DFT results

PBE+D3(BJ) run on BiSbSeTe2 [R3m] finished: unit-cell parameter a = 4.244 Å, cell parameter along the c axis = 29.51 Å, ρ_calc = 7.197 g/cc, mean distance to the closest neighbouring atom = 3.018 Å, shortest Sb–neighbor distance in the first coordination shell = 2.994 Å, distance from antimony to the furthest atom in its first coordination sphere = 3.010 Å
GGA-PBE run on GaAl2N2P [P21], +2% uniaxial strain along [100] finished: unit-cell parameter a = 5.973 Å, lattice parameter b = 5.452 Å, cell parameter along the c axis = 5.863 Å, ρ_calc = 3.673 g/cc, mean distance to the closest neighbouring atom = 2.013 Å, shortest P–neighbor distance in the first coordination shell = 2.351 Å
GGA-PBE run on Y2TaAsO8 [Cm] finished: unit-cell parameter a = 14.77 Å, lattice parameter b = 3.806 Å, cell parameter along the c axis = 5.321 Å, ρ_calc = 6.247 g/cc, mean distance to the closest neighbouring atom = 1.950 Å, conventional unit cell angle β = 93.56 degrees
GGA-PBEsol run on ZrCrN2 [P4/mmm], ε_biax = +2.25% in the (001) plane finished: unit-cell parameter a = 3.176 Å, cell parameter along the c axis = 4.317 Å, ρ_calc = 6.529 g/cc, mean distance to the closest neighbouring atom = 2.158 Å, shortest N–neighbor distance in the first coordination shell = 2.158 Å, distance from nitrogen to the furthest atom in its first coordination sphere = 2.246 Å